DFT results

a-InGaZnO (In:Ga:Zn = 1:2:1), In atom (bonded to 6 O; 3.04 Å from the defect) at interstitial H (charge -1; as a hydroxyl; nearest metals In at 2.5 Å, In at 2.6 Å, In at 2.6 Å, Ga at 2.9 Å and In at 3.0 Å)
functional: LAK on r²SCAN geometries
remark: such values missed their lab check, which had only other elements; a learned potential made the glass; it may ionize in a larger cell; metals trap two of the electrons, and in HSE06 such forms are almost never as stable as charge +1; includes a lasting rearrangement of the glass
¹¹⁵In quadrupolar coupling constant C_Q: 97 MHz